Calculated properties

formula & case & method & remark & result \\
\hline
hydroxylated monoclinic HfO2(-111), with 2.3 terminal OH and 2.3 bridging OH per nm² & band of the bend of OH bonded to two Hf (the lower in wavenumber of 2 such; 3 modes per cell) at the reacting site before the step O-H* + TiCl4 → O-TiCl3* + HCl, 1.3 nm² cell & rev-vdW-DF2 & not checked against measurements & infrared intensity (per cell, field normal to the surface) 69 km/mol \\
4H-SiC & complex formed by a fluorine interstitial defect and a substitutional magnesium impurity at the silicon site, 4H polytype, charge 0, Cs symmetry, local vibrational mode: the 4th highest of 6, mostly of atoms other than the defect's F and Mg, in a phonon gap & r2SCAN & - & share of the mode's kinetic energy (on a C 2.17 Å from the defect's Mg) 0.02 \\
amorphous Ga-Zn oxide (Ga:Zn = 2:1) & O atom (bonded to 2 Ga and 1 Zn; 3.79 Å from the defect) at an O vacancy with one H 2.2 Å away (charge -1; as H on metal; the missing O was bonded to 2 Ga and 1 Zn; the metals nearest to the vacant site are Ga at 1.2 Å, Zn at 1.9 Å, Ga at 2.4 Å, Ga at 2.7 Å and Zn at 3.1 Å) & r2SCAN & not checked against measurements; a learned potential made the glass; metals trap two of the electrons; without the cell's charged background, about 0.2 eV higher per unit of positive charge; with the core hole its sign may differ & initial-state O 1s binding-energy shift (relative to its element's mean in the defect-free film) -0.53 eV; initial-state O 1s binding-energy shift (relative to the same atom without the defect) 0.08 eV \\
otherwise hydrogen-terminated diamond(110) & reaction C2H2(g) → C2H2* (addition to dangling bonds; one C atom bonds to each site) at two top atoms that face each other across a trough (bare C and bare C), 1.07 nm² cell & rev-vdW-DF2//r²SCAN+rVV10 & not checked against measurements & adsorption energy before reaction (negative if bound) -0.25 eV; reaction energy (from the separated reactants to the product) -4.72 eV \\